With r²SCAN+D3(BJ)-ATM, we obtain for a lithium atom occupying a zinc lattice site (Li_{Zn}) in Zn2AgAu2Ca (space group No. 164) (1 out of 12) an average DOS within approximately ±0.4 eV of the Fermi level of 0.350 states/eV per atom.
With PBEsol, we obtain for a neutral Sn vacancy in Rh6SnSb (space group Fm-3m) (32-atom cell, from the pure elements) an energy of formation of 4.2 eV.